Computed values

Compound	System	Functional	Remark	Core-level Si 2p binding-energy shift (relative to the mean line inside the 4H-SiC without the defect) [eV]
SiO₂/4H-SiC(1-100) interface	Si atom (bonded to 3 O at 1.62 to 1.67 Å and 1 Si at 2.48 Å; 1.4 Å from the defect's centre; 4.4 Å into the amorphous SiO2 from the interface) at an O vacancy (charge 0; 5.4 Å into the amorphous SiO2 from the interface) in a stack	HSE06 ΔSCF	atoms' shifts narrowly missed their lab check; one small model of the interface; the frozen core made Si's shifts 12% too large in test molecules; includes this model's interface dipole	1.90